Simulation summary

formula & space group & functional & remark & energy of formation [eV/atom] \\
\hline
trigonal Ge6STe5 & P-3m1 & MACE-MPA-0 (machine-learned potential) & - & -0.10 \\
Cu3Ge & P63/mmc & HSE06 & doubtful: it includes the strain energy of another functional's geometry & -0.02 \\
AlBiO3 & C2/m & rev-vdW-DF2 & doubtful: it includes the strain energy of another functional's geometry & -2.27 \\
cubic NbIrCuAl & F-43m & LDA & - & -0.47 \\
PtIrCu2 & Fm-3m & r2SCAN & - & 0.14 \\
ScHfRuCo & F-43m & LDA & - & -0.59 \\
orthorhombic YRhPtPd & Pmmm & r2SCAN & - & -0.80 \\
tetragonal Zr3Cu2 & I4/mmm & r2SCAN+SOC & - & -0.09 \\
Rb2Li2Cd2Se3S & C2 & LDA & doubtful: it includes the strain energy of another functional's geometry & -1.06 \\
tetragonal Sr2PdH4 & I4/mmm & PBEsol & - & -0.57 \\
TiAg3S4 & P-43m & MACE-MPA-0 (machine-learned potential) & - & -0.48 \\
trigonal Ti3S4Se2 & P3m1 & rVV10 & - & -1.33 \\
SnV3C2Ge2 & Pmm2 & HSE06 & doubtful: the cell isn't fully relaxed & 0.40 \\
Pb6HgSe7 & I4/mmm & HSE06 & - & -0.52 \\
trigonal CaAl2SiSn & P3m1 & PBEsol & - & -0.25 \\
rhombohedral NaZr2PTe2 & R-3m & LDA & - & -1.24 \\
trigonal ScZr2N3 & P-3m1 & r2SCAN+SOC & - & -2.05 \\
NaGeNO & Pmmn & MACE-MPA-0 (machine-learned potential) & - & -0.86 \\
tetragonal CaPtFeSi2 & I-4m2 & LDA & - & -0.84 \\
cubic Y6LuScO2 & Fm-3m & OFR2 & - & -1.15 \\
hexagonal CsLuS2 & P6_3/mmc & PBEsol & - & -1.86 \\
tetragonal AuHg2GaS4 & I-42m & r2SCAN & - & -0.35 \\
tetragonal LaIrGe2Sn & I4mm & HSE06 & - & -0.73 \\
tetragonal LaHfTaO6 & P4_2nm & MACE-MPA-0+D3(BJ) (machine-learned potential) & - & -3.46 \\